{"compound": "Y₃Si₅ deposited on silicon (100), with Be segregation", "method": "r2SCAN with HSE06 band edges", "remark": "this method failed its lab check", "electron barrier [eV]": 0.34, "hole barrier [eV]": 0.78}
{"compound": "CuBSe₂ (110) [I4̄2d] covered by copper (110) [Fm3̄m]", "method": "r2SCAN+rVV10", "remark": "this method failed a lab check: work of separation", "work of separation [J/m²]": 1.27}
{"compound": "In₀.₅₆₂₅Ga₀.₄₃₇₅As₀.₁₈₇₅P₀.₈₁₂₅/gallium arsenide heterojunction on a (001) GaAs substrate", "method": "HSE06+SOC", "electron barrier from the first layer into the second [eV]": 0.002, "hole barrier from the first layer into the second [eV]": -0.286, "calculated first layer's gap [eV]": 1.588, "calculated second layer's gap [eV]": 1.304}
{"compound": "dysprosium oxide (110) [Ia3̄] covered by AuZn (110) [Pm3̄m]", "method": "r2SCAN+rVV10", "shortest distance across [Å]": 1.99, "interface dipole [eV]": 2.71}
{"compound": "tantalum monoboride deposited on indium phosphide (100)", "method": "r2SCAN with HSE06 band edges", "remark": "this method failed its lab check", "electron barrier [eV]": 0.47, "hole barrier [eV]": 0.86}
{"compound": "substitutional Cd on the Al or Ga site at the Al₀.₂₅Ga₀.₇₅As/GaAs(001) heterointerface", "system": "1.56×10¹⁴ per cm²", "method": "r2SCAN", "energy relative to the main interface site (in place of Ga, in the interior of GaAs) [eV]": -0.01, "energy relative to the main interface site (in place of Ga, in the seventh atomic layer of GaAs) [eV]": -0.01, "energy relative to the main interface site (in place of Ga, in the third atomic layer of GaAs) [eV]": 0.00, "energy relative to the main interface site (in place of Ga, in the first atomic layer of GaAs) [eV]": 0.00, "energy relative to the main interface site (in place of Al, in the second atomic layer of Al0.25Ga0.75As) [eV]": 0.01, "energy relative to the main interface site (in place of Ga, in the second atomic layer of Al0.25Ga0.75As) [eV]": 0.00}
{"compound": "boron nitride (0001) [P6₃/mmc] on Mg₃NF₃ (100) [Pm3̄m]", "method": "r2SCAN+rVV10 with HSE06 band edges", "valence offset (film less substrate) [eV]": 0.16, "conduction offset (film less substrate) [eV]": 0.19}
{"compound": "hafnium oxide (210) [Pca2₁] covered by BaAg₂ (011) [Imma]", "method": "r2SCAN+rVV10", "remark": "this method failed a lab check: work of separation", "work of separation [J/m²]": 1.55}